Q: What does r2SCAN give for an O atom (bonded to 1 Ga and 2 Zn; to 1 In, 1 Ga and 2 Zn without the defect; 2.96 Å from the defect) at an O vacancy holding one H (charge -1; as H on metal; the missing O was bonded to 1 Ga and 2 Zn; nearest metals Ga at 1.7 Å, Zn at 1.9 Å, Zn at 2.1 Å, Ga at 3.2 Å and Ga at 3.6 Å) in a-InGaZnO$_4$ (remark: not checked against measurements; a learned potential made the glass; it may ionize in a larger cell; metals trap two of the electrons, and in HSE06 such forms are almost never as stable as charge +1; without the cell's charged background, about 0.2 eV higher per unit of positive charge; with the core hole its sign may differ)?
A: The initial-state O 1s binding-energy shift (relative to its element's mean in the defect-free film) is -0.07 eV and the initial-state O 1s binding-energy shift (relative to the same atom without the defect) is -0.13 eV.